r2SCAN+rVV10 predicts that Na3Cu2Te3 (C2/m) has a mean atomic volume of 24 Å³/atom. r2SCAN+U predicts that Rb2FeF4 (I4/mmm) has a mean atomic volume of 17 Å³/atom. rev-vdW-DF2 predicts that Ti2N2IBr (Pmm2) has a mean atomic volume of 20 Å³/atom. r2SCAN+rVV10 predicts that MnNi2N (Pbcm) has a mean atomic volume of 10 Å³/atom.